DFT results

Calculations on MgZnTeSe (R3m) with r²SCAN+rVV10 yield a net moment of 0.00 μB/atom.
With r²SCAN+rVV10, we obtain for Mg3WO2(OH)2S2 (P3m1, no. 156) a net moment of 0.00 μB/atom.
With r²SCAN, we obtain for Ba4Zr3O10 (barium zirconium oxide) (I4/mmm, no. 139) a net moment of 0.00 μB/atom.
With r²SCAN, we obtain for intermetallic YRh4Cd (P6_3mc, no. 186) a net moment of 0.00 μB/atom.
Calculations on NaAg7Ta8O24 (sodium silver tantalum oxide) (Pm, no. 6) with r²SCAN yield a net moment of 0.00 μB/atom.
With HSE, we obtain for AgScTe2 (silver scandium telluride) (P-42_1m, no. 113) a net moment of 0.00 μB/atom.
With r²SCAN, we obtain for Hf6TaN8 (hafnium tantalum nitride) (Fm-3m, no. 225) a net moment of 0.00 μB/atom.
Calculations on Ca2TiO4 (calcium titanium oxide) (I4/mmm, no. 139) with B3LYP yield a net moment of 0.00 μB/atom.
With GGA-PBEsol, we obtain for Sc6Zr2C6NH (Fm-3m, no. 225) a net moment of 0.00 μB/atom.
With r²SCAN, we obtain for BiNiO3 (bismuth nickel oxide) (Pnma, no. 62) a net moment of 0.00 μB/atom.
Calculations on Cs3PO4 (Pnma, no. 62) with r²SCAN yield a net moment of 0.00 μB/atom.
Calculations on ordered Ga2Te1.75Se1.25 (Pm, no. 6) with r²SCAN+rVV10 yield a net moment of 0.00 μB/atom.